DFT-r2SCAN gives N on O's site next to interstitial H in α-Al2O3 in R-3c (in its lowest form at each charge) (remark: not checked against measurements) a trap level E_t − E_v (+/0) of 0.36 eV, a pressure coefficient of ε(+1/0) − E_V of -7 meV/GPa and a rate of change with pressure of E_C − E_T for the (+1/0) level of 56 meV/GPa.
r²SCAN+rVV10 predicts that one triplet O2 molecule in organosilicate glass (SiCOH) with one methyl group to each Si (modelled as Si22C22O33H66) (at one cell's bottleneck, centred 2.02 Å from the nearest atom of the undisturbed glass, closest contact O to H 2.43 Å, at the transition state) (remark: the glass is a bond-switching model; the search can miss sites where the gas takes an electron or reacts; a lower path may be missing) has a q_Bader(molecule) of -0.03 e, a retained fraction of the free molecule's spin moment, m/m_free of 0.99, an intramolecular bond length of 1.224 Å, a maximum atomic displacement of the glass of 1.30 Å and a glass deformation energy E_def of 0.18 eV.